At the HSE12s level, a Sr3InAlSi2(010) slab in Imm2, #44 (9.5 Å thin film) shows a calculated Eg of 0.00 eV.
At the MGGAC level, a BaTeSe2(001) slab in C2/c, #15 (14.4 Å thin film) shows a calculated Eg of 1.23 eV.
At the HSE06 level, BaCu4P2 in C2/m, #12 shows a calculated Eg of 0.00 eV.
At the vdW-DF level, a TiWCu(100) slab in P4/nmm, #129 (6.3 Å thin film) shows a calculated Eg of 0.00 eV.
At the HSE12 level, Ta6RhNi in Pm-3, #200 shows a calculated Eg of 0.00 eV.
At the vdW-DF level, a gallium(II) oxide(001) slab in P41212, #92 (13.5 Å thin film) shows a calculated Eg of 0.00 eV.
At the r2SCAN level, the (100) surface of matlockite-type BaFCl in P4/nmm (8.7 Å film) shows a calculated Eg of 5.90 eV.
At the r2SCAN level, Ir2Co3PtAl2 in Pmmm, #47 shows a calculated Eg of 0.00 eV.
According to HSEsol, CuBiS2 in R-3m, #166 has a calculated Eg of 1.51 eV. In the lab, CuBiS2 (Pnma) shows a band gap of 1.65 eV.
According to HISS, an Au2Cu8Ge(110) slab in C2/m, #12 (9.6 Å thin film) has a calculated Eg of 0.00 eV.
According to HSE06, a Zr4NbN4(100) slab in I4/m, #87 (3.5 Å thin film) has a calculated Eg of 0.00 eV.
At the HSE06 level, a Sc2Ni3Si(10-10) slab in P63/mmc, #194 (12.8 Å thin film) shows a calculated Eg of 0.00 eV.
According to HSE06, a MoNiSi(010) slab in Pnma, #62 (9.0 Å thin film) has a calculated Eg of 0.00 eV.
According to HISS, NiIn6Bi2 in P-62m, #189 has a calculated Eg of 0.00 eV.
According to PBEsol, the (001) surface of Sc2InN in Cmcm (9.0 Å film) has a calculated Eg of 0.00 eV.
At the rVV10 level, rock-salt plutonium selenide shows a calculated Eg of 0.00 eV.
According to r²SCAN+SOC, VRuAg2 in P4/nmm, #129 has a calculated Eg of 0.00 eV.
According to PBEsol+DMFT, a Fe3In(10-10) slab in P63/mmc, #194 (9.3 Å thin film) has a calculated Eg of 0.00 eV.
At the HSE12s level, a CoPd4Al5(101) slab in P4/mmm, #123 (11.6 Å thin film) shows a calculated Eg of 0.00 eV.
At the r2SCAN level, a Ni2SnAs(001) slab in Pmmn, #59 (6.5 Å thin film) shows a calculated Eg of 0.00 eV.
According to HSE06, a PdAuSnSb(11-20) slab in P3m1, #156 (6.3 Å thin film) has a calculated Eg of 0.00 eV.
According to HSE06, a CaZnPH(11-20) slab in R-3m, #166 (8.0 Å thin film) has a calculated Eg of 2.13 eV.
At the r²SCAN+rVV10 level, a Ca5Ag4Zn(101) slab in P4/mmm, #123 (3.6 Å thin film) shows a calculated Eg of 0.00 eV.
At the PBEsol level, a Ti3Mo3Ge2Si(10-10) slab in P-62m, #189 (18.1 Å thin film) shows a calculated Eg of 0.00 eV.
According to HSE06, Al2Ga3P5 in Imm2 has a calculated Eg of 2.25 eV.
According to PBEsol, a Ti2Co3Al(100) slab in Cmmm, #65 (6.2 Å thin film) has a calculated Eg of 0.00 eV.
According to r2SCAN, a BaSr2O3(100) slab in Immm, #71 (3.7 Å thin film) has a calculated Eg of 2.26 eV.
At the HSE06 level, Fe3Al in I4/mmm shows a calculated Eg of 0.00 eV. In the lab, Fe3Al (Fm-3m) shows a band gap of 0 eV (metallic, no gap).
At the AM05 level, HfCuSiAs in P4/nmm, #129 shows a calculated Eg of 0.00 eV.
According to r2SCAN, Y4ZnAl in P4/mmm, #123 has a calculated Eg of 0.00 eV.
At the HISS level, the (10-10) surface of La2Pd3Zn6 in P-62m (19.8 Å film) shows a calculated Eg of 0.00 eV.
At the r²SCAN+rVV10 level, Li2TlICl2 in I-42m shows a calculated Eg of 3.56 eV.